First-principles data

With HSE06, we obtain for BeSe (F-43m) a computed band-gap energy with spin-orbit effects included of 3.34 eV. As measured, it has a band gap of 4.2 eV.
Calculations on the a-Dy0.7Ga0.3O0.91N0.39/GaN insulator-semiconductor interface with dielectric-dependent PBE0 (remark: a learned potential made the glass; 4f levels left out) yield a computed band gap of the dielectric of 3.864 eV.
Calculations on chalcopyrite CuAlTe2(001) deposited on tetragonal CdZnTe2(001) [zincblende (100)] with r2SCAN+rVV10 (remark: not checked against measurements) yield a valence band lineup (CuAlTe2 measured from CdZnTe2) of 0.52 eV and a conduction band lineup (CuAlTe2 measured from CdZnTe2) of 0.96 eV.
Calculations on tetragonal CaHI(001) on top of orthorhombic SrHfO3(010) with r2SCAN+rVV10 yield an interface separation energy of 0.40 J/m², a shortest film–substrate distance of 3.27 angstrom and an interface dipole potential step ΔV of -0.69 eV.
With r2SCAN+rVV10 with HSE06 band edges, we obtain for WSi2N4 on GaSe a conduction band lineup (WSi2N4 measured from GaSe) of 0.373 eV.
With r²SCAN, we obtain for a-Al2O3 with an Os3Zn metal gate (remark: a learned potential made the glass; this method failed a lab check: effective work function on HfO₂) a metal gate effective work function of 4.312 eV.
With r2SCAN+rVV10 with HSE06 band edges, we obtain for rhombohedral NaLuS2(10-14) deposited on half-Heusler ThNiSn(110) a valence band lineup (NaLuS2 measured from ThNiSn) of -2.29 eV and a conduction band lineup (NaLuS2 measured from ThNiSn) of 0.72 eV.
Calculations on CsCl-type ThTe(111) on top of hexagonal CaIn2P2(0001) with r2SCAN+rVV10 yield a shortest film–substrate distance of 3.02 angstrom and an interface dipole potential step ΔV of -1.51 eV.
Calculations on cubic BP(110) deposited on cubic GaN(110) with HSE06 (remark: this method missed its lab check) yield a conduction band lineup (BP measured from GaN) of 1.03 eV.
Calculations on Pd(111) on LaInO3(001) (orthorhombic perovskite structure) with r2SCAN+rVV10 (remark: this method failed a lab check: a work of adhesion's change between two substrates) yield a work of interfacial separation per unit area of 1.67 J/m², a work of adhesion (lesser of the work of separation and twice the metal surface energy) of 1.67 J/m² and an equilibrium contact angle of 97 °.
With r2SCAN+rVV10, we obtain for monoclinic CuAl(001) on top of tetragonal SnO(001) (remark: this method failed a lab check: work of separation) an interface separation energy of 1.03 J/m².
With r²SCAN, we obtain for a film of ScCu on 4H-SiC(000-1) an interfacial energy of 1.23 J/m².